{"formula": "neutral Si atom interacting with a neutral Sc atom in vacuum", "case": "spin treatment: unrestricted, state: lowest found", "xc": "scalar-relativistic r²SCAN", "expectation value of S² (1.6 Å apart)": 0.76, "expectation value of S² (1.8 Å apart)": 0.76, "expectation value of S² (2 Å apart)": 0.77, "expectation value of S² (2.2 Å apart)": 1.17}
{"formula": "neutral Nb atom interacting with a neutral W atom in vacuum", "case": "spin treatment: unrestricted, state: lowest found", "xc": "scalar-relativistic r²SCAN", "expectation value of S² (0.35 Å apart)": 0.77, "expectation value of S² (0.4 Å apart)": 3.76, "expectation value of S² (0.45 Å apart)": 0.75, "expectation value of S² (0.5 Å apart)": 0.75, "expectation value of S² (0.6 Å apart)": 0.75, "expectation value of S² (0.7 Å apart)": 0.75}